{"formula": "rhombohedral yttrium oxyfluoride", "case": "Ag_Y defect", "xc": "r2SCAN meta-GGA", "Q_Bader(Ag), q = +2 [e]": 1.23, "Q_Bader(Ag), q = -1 [e]": 0.99, "Q_Bader(Ag), q = -2 [e]": 0.67, "Q_Bader(Ag), q = -4 [e]": -0.47}
{"formula": "Ge4SeS3", "sg": "P-1, #2", "case": "Ag_i defect, ordered alloy", "xc": "r²SCAN+rVV10", "Q_Bader(Ag), q = +1 [e]": 0.26, "Q_Bader(Ag), q = -1 [e]": 0.13}
{"formula": "cristobalite-like germanium diselenide", "sg": "I-42d, #122", "case": "Ag_i defect", "xc": "r²SCAN+rVV10", "Q_Bader(Ag), q = +1 [e]": 0.33, "Q_Bader(Ag), q = -1 [e]": 0.30}
{"formula": "Al2SbAs", "sg": "P-4m2, #115", "case": "Ag_i defect, ordered alloy", "xc": "r²SCAN+rVV10", "Q_Bader(Ag), q = +1 [e]": -0.06}